1. Ba2Sr3Sb3 (space group P63/mcm): r2SCAN+rVV10 mean net atomic charge of Ba from Bader analysis 1.21 e, mean net atomic charge of Sr from Bader analysis 1.29 e, mean net atomic charge of Sb from Bader analysis -2.01 e